1. Hf$_3$TaC$_2$N$_2$ (#65): DFT-PBEsol density of states N(E) averaged over approximately E$_F$ ± 0.4 eV 0.277 states/eV per atom
2. SrCa$_2$Zn$_5$Ga$_4$ (#5): DFT-PBEsol mean atomic volume 19 Å^3/atom
3. WRhPt(110) surface (#44), 8.9 Å film: DFT-PBEsol specific surface energy 2.6 J/m2
4. rock-salt YSe(001) surface, 14.2 Å film: r2SCAN+rVV10 density of states N(E) averaged over approximately E$_F$ ± 0.2 eV 0.395 states/eV per atom
5. NiBi2 (Pa-3): MACE-MPA-0 (machine-learned potential) formation energy per atom 0.0 eV per atom
6. Cu$_4$Zn$_2$SnPbS$_8$ (#6): PET-OMAD-S (machine-learned potential) bulk modulus 71 GPa
7. GaSF (#58), two-dimensional structure, 4 layers: HSE06+D3 mean nearest-neighbor separation 1.940 Å, separation of the outermost nuclei along the surface normal 21.68 Å, average layer spacing d$_{avg}$ 5.796 Å
8. Cu1 Mg2 O6 Te1 (No. 1): optB88-vdW+U largest local spin magnetic moment μ$_{spin}$ 0.716 μ_B
9. YScN2 (C2/m), neutral N vacancy (next to 1 Sc and 5 Y), 32-atom cell: hybrid DFT (HSE06) computed widest band gap in the vicinity of the Fermi level 0.864 eV, computed E$_{LUMO}$ − E$_{HOMO}$ 0.000 eV
10. Y2Cu3InGa4 (P-4m2): vdW-DF3-opt2 density of states N(E) averaged over approximately E$_F$ ± 0.4 eV 0.371 states/eV per atom
11. TiTa$_2$W$_8$ (#12): DFT (r2SCAN) mean atomic volume 16 Å^3/atom
12. WCrO$_4$ (#65), bismuth dopant on a tungsten site (BiW), 1 in 4: BLYP (remark: not the ground state; doubtful: it includes the strain energy of another functional's geometry) substitution energy 3.5 eV
13. MgCd$_4$Se$_2$Te$_3$ (#160): HSE03 computed minimum vertical band gap 1.037 eV, hole effective mass (harmonic mean over directions) 0.313 mₑ
14. Mg$_3$TiNi$_4$ (#123), iron dopant on a nickel site (FeNi) (9-fold site), 1 in 16: r2SCAN+rVV10 (remark: doubtful) substitution energy 0.8 eV
15. Ta$_2$WMo (#225), neutral tungsten vacancy (VW), 32-atom cell: DFT (r2SCAN) density of states N(E) averaged over approximately E$_F$ ± 0.4 eV 0.763 states/eV per atom
16. Ca$_3$In$_4$Ge$_2$ (#157), aluminum dopant on an indium site (AlIn) (12-fold site), 1 in 12: DFT (r2SCAN) unit-cell edge length a 7.558 Å, c-axis lattice parameter 4.531 Å, average distance from the dopant site to its 12 nearest neighbors 3.255 Å, relative change in mean atomic volume -1.364 %
17. Al2PSb (I-42d), S substituting for Sb, 1 in 10: DFT-PBEsol (remark: doubtful) substitution energy -0.6 eV
18. MoRu$_2$Ni$_2$ (#107), tungsten dopant on a molybdenum site (WMo), 1 in 5: r2SCAN-L density of states N(E) averaged over approximately E$_F$ ± 0.4 eV 1.256 states/eV per atom
19. InAlBi$_2$ (#122), zinc dopant on an indium site (ZnIn), 1 in 8: DFT-PBEsol computed E$_{LUMO}$ − E$_{HOMO}$ 0.000 eV
20. CaO$_2$(010) surface (#15), 5.3 Å film: WC specific surface energy 1.5 J/m2
21. MoReS$_3$Te (#31): HSE06+D3(BJ) (remark: doubtful: it includes the strain energy of another functional's geometry) formation energy per atom -0.6 eV per atom
22. Rb$_3$KCl$_8$ (#1): DFT-PBEsol mass per unit volume 2.364 g cm⁻³, mean nearest-neighbor separation 2.683 Å, unit-cell edge length a 6.401 Å, lattice parameter b 6.402 Å, c-axis lattice parameter 10.18 Å, mean bond length at the K site for 7-fold coordination 3.248 Å
23. Sc$_2$RuZn$_4$(100) surface (#129), 13.4 Å film: DFT-PBEsol work function 4.1 eV
24. hcp Ru, substitutional tantalum impurity (TaRu), 1 in 36: r2SCAN+SOC (remark: doubtful: it includes the strain energy of another functional's geometry) substitution energy -0.7 eV